Computed values

With GFN1-xTB (tight binding), we obtain for a neutral S vacancy in Pt3S2Se4 in C2/m (27-atom cell) a DOS near E_F (about ±0.4 eV) of 0.387 states/eV per atom.

With rev-vdW-DF2, we obtain for trigonal Zr6FeTe2 in P31m, No. 157 a DOS near E_F (about ±0.4 eV) of 0.876 states/eV per atom.

With WC, we obtain for a B substitutional on N (BN) (next to 2 Hf and 4 Zr) in tetragonal ordered Hf0.5Zr0.5N in P4/mmm, No. 123 (1/16 substitution) a DOS near E_F (about ±0.4 eV) of 0.303 states/eV per atom.

Calculations on a Hf substitutional on Zr (HfZr) in tetragonal ZrCuSiAs in P4/nmm, No. 129 (25% Hf doping) with DFT-PBEsol yield a DOS near E_F (about ±0.4 eV) of 0.212 states/eV per atom.

With optB88-vdW, we obtain for neutral antisite Au on the P sublattice (AuP) (next to 1 Au and 3 Tl) in rhombohedral TlAuP2 in R3m, No. 160 (supercell of 28 atoms) a DOS near E_F (about ±0.4 eV) of 0.501 states/eV per atom.

Calculations on A15 Nb3Ga in Pm-3n, No. 223 with DFT-PBEsol yield a DOS near E_F (about ±0.4 eV) of 1.252 states/eV per atom.

With DFT-PBE, we obtain for a neutral vacancy on the Hf sublattice (VHf) (site 1 of 2) in rhombohedral ordered Hf0.8Zr0.2N in R-3m, No. 166 (supercell of 30 atoms) a DOS near E_F (about ±0.4 eV) of 0.257 states/eV per atom.

With AM05+SOC, we obtain for monoclinic Ti3Nb2Ru5 in P2/m, No. 10 a DOS near E_F (about ±0.4 eV) of 0.830 states/eV per atom.

With AM05, we obtain for a neutral vacancy on the Zr sublattice (VZr) in rhombohedral ordered Hf0.6Zr0.4N in R-3m, No. 166 (supercell of 30 atoms) a DOS near E_F (about ±0.4 eV) of 0.254 states/eV per atom.

Calculations on a neutral Cu vacancy in delta-TiCu in P4/mmm (32-atom cell) with DFT (r2SCAN) yield a DOS near E_F (about ±0.4 eV) of 1.190 states/eV per atom.

With rev-vdW-DF2, we obtain for Sn4Si4C5Ge3 in Pm a DOS near E_F (about ±0.4 eV) of 0.137 states/eV per atom.

With DFT-PBEsol, we obtain for a neutral vacancy on the Pd sublattice (VPd) in B2 MgPd (supercell of 32 atoms) a DOS near E_F (about ±0.4 eV) of 0.364 states/eV per atom.

Calculations on hexagonal zirconium nitride in P63/mmc, No. 194 with DFT-PBE yield a DOS near E_F (about ±0.4 eV) of 0.271 states/eV per atom.

Calculations on a neutral vacancy on the Si sublattice (VSi) (site 1 of 3) in orthorhombic Nb3WSi8 in Immm, No. 71 (supercell of 36 atoms) with DFT-PBE yield a DOS near E_F (about ±0.4 eV) of 0.371 states/eV per atom.

Calculations on a Pt substitutional on Ni (PtNi) (site 3 of 3) in trigonal CuNiS2 in P3m1, No. 156 (1/9 substitution) with DFT (r2SCAN) yield a DOS near E_F (about ±0.4 eV) of 0.460 states/eV per atom.

With DFT-PBEsol, we obtain for tetragonal ordered Sc0.5In0.5Co3N in P4/mmm, No. 123 a DOS near E_F (about ±0.4 eV) of 0.748 states/eV per atom, a spin polarization P close to the Fermi level of -25.40 % and a highest spin magnetic moment among all atomic sites of 0.909 μ_B.